First-principles data

crystal	case	method	remark	O 1s binding energy shift in the initial-state approximation, relative to the O mean in the pristine film [eV]	defect-induced initial-state shift in the O 1s binding energy of the same atom [eV]
amorphous InGaZnO4	O atom (neighbours Ga at 1.81 Å (which has 4 O), Zn at 1.97 Å (5 O), In at 2.10 Å (4 O); 3.81 Å from the defect) at interstitial H (charge -1; as H on metal; nearest metals Ga at 1.8 Å, In at 2.0 Å, Zn at 2.3 Å, Ga at 2.9 Å and In at 3.2 Å)	r²SCAN	not checked against measurements; a learned potential made the glass; usually not the lowest form at this charge; includes a lasting rearrangement of the glass; without the cell's charged background, about 0.2 eV higher per unit of positive charge; with the core hole its sign may differ	-0.17	-0.92